DFT results

PtGeS2Se (C2/m) | HSE06 | calculated smallest direct gap 1.578 eV | hole mass (harmonic mean over directions) 0.823 m_e
TlPN2 (Fd-3m) | rVV10 | Poisson's ratio (Hill average) 0.259 | longitudinal speed of sound in a polycrystal 6.154 km/s | transverse speed of sound in a polycrystal 3.510 km/s | elastic Debye temperature 487.6 K
SrNiAuZn (R3m) | MACE-MPA-0 (machine-learned potential) | lowest optical phonon at the zone centre (negative if imaginary) 65.26 cm⁻¹
gallium vanadate (P2/c), on the lattice of GaTaO4 | HSE06 | calculated band gap 2.90 eV
La4AsPI4 (C2/m) | rVV10 | volume 36.3 Å³ per atom
In4AsP3 (Cm) | PBEsol | highest zone-centre vibration of the computed cell 317.7 cm⁻¹ | energy of mixing from InP and InAs in the P63mc structure 4.700 meV/atom
HfWTi2Si4 (Pmm2) | PBEsol+DMFT | largest lasting moment of a d shell in the paramagnet 0.168 μB | largest instantaneous moment of a d shell 1.653 μB | mass enhancement of the quasiparticles 1.109
La2PtCuC (P4/mmm) | N12 | formation energy -0.29 eV per atom
BaMg2AgZn (I4mm) | AM05 | volume 25.6 Å³ per atom
GePb3C3Sn (R3m) | r²SCAN+SOC | volume 21.4 Å³ per atom
AgTlSSe (I212121) | r2SCAN | formation energy -0.25 eV per atom
Bi2Cl2I3Br (P1) | LDA | volume 36.4 Å³ per atom
CaZn4Se5 (I-4m2) | PBEsol | lowest optical phonon at the zone centre (negative if imaginary) 20.23 cm⁻¹ | mean electronic relative permittivity 6.720 | long-wavelength refractive index (mean over directions) 2.592
CdHgZn2Te4 (Cm) | r2SCAN | formation energy -0.46 eV per atom
Ru3Ga (Fm-3m), on the lattice of Fe3Ga | PBEsol | lowest optical phonon at the zone centre (negative if imaginary) 284.2 cm⁻¹
SnC2N2Te2 (P-1) | r²SCAN+rVV10 | hole mass (harmonic mean over directions) 0.505 m_e